Crystal; Case; Functional; Remark; Estimated kinetic energy of outward center-of-mass motion of escaped HCl for a recoil of 0.1816 eV [eV]; Estimated kinetic energy of outward center-of-mass motion of escaped HCl for a recoil of 0.3026 eV [eV]; Estimated kinetic energy of outward center-of-mass motion of escaped HCl for a recoil of 0.5044 eV [eV]
rearranged form of bare monoclinic HfO2(001), then modified (added HCl: 8.5 per nm²); recoil ejection of HCl from the surface, kick along the outward normal to the group HCl as a whole, which has no covalent bonds to the surface and whose Cl is outermost, 1.06 nm² cell at 0 K; r2SCAN molecular dynamics; not checked against measurements; 0.04; 0.16; 0.36